{"compound": "Cl substituting for Si at the coincidence interface of tetragonal MoSi2(110) with N-terminated WC-type TaN(0001)", "system": "one solute per 0.71 nm² of interface, lattice-matched at 4:9 surface cells with a 0.1° twist, mismatch strain of 2.8% and 2.5% taken up by TaN", "method": "RPBE", "remark": "the same calculation in r2SCAN missed its lab check; an idealized interface, with no sites tried inside the TaN; the fracture surfaces are metastable", "Rice-Wang change in the work of separation per solute atom (negative if embrittling) (solute on the MoSi2 fracture surface) [eV]": -4.31}
{"compound": "Mg at the coincidence interface of Cu(111) with C-terminated 3C-SiC(-1-1-1)", "system": "one solute atom per 0.72 nm², matched at 13:9 surface cells, rotated by 13.9°, SiC strained by -1.4% and -1.4%", "method": "r2SCAN", "remark": "this method missed its lab check; an idealized interface, with no sites tried inside the SiC; includes a transfer of charge that parted faces wouldn't have", "Rice-Wang change in the work of separation per solute atom (negative if embrittling) (solute on the SiC fracture surface) [eV]": -1.01, "change in the work of separation per area (solute on the SiC fracture surface) [J/m²]": -0.22}
{"compound": "Na at the Cu/β-Si3N4 coincidence phase boundary, (111) plane of Cu against (0001) plane of β-Si3N4", "system": "one solute per 0.50 nm² of interface, lattice-matched at 9:1 surface cells with a 0° twist, mismatch strain of -0.3% and -0.3% taken up by Si3N4", "method": "PBEsol", "remark": "the same calculation in r2SCAN missed its lab check; an idealized interface, with no sites tried inside the Si3N4; the conductor would break within itself first; the fracture surfaces are metastable", "Rice-Wang change in the work of separation per solute atom (negative if embrittling) (solute on the Cu fracture surface) [eV]": -1.83}
{"compound": "B segregated at the Σ5 (210)[001] symmetric tilt grain boundary in fcc Au", "system": "solute coverage of one atom per 0.76 nm²", "method": "r2SCAN", "remark": "only its sign was checked against measurements", "Rice-Wang change in the work of separation per solute atom (negative if embrittling) (solute left where the cleavage finds it) [eV]": -0.13, "change in the work of separation per area (solute left where the cleavage finds it) [J/m²]": -0.03}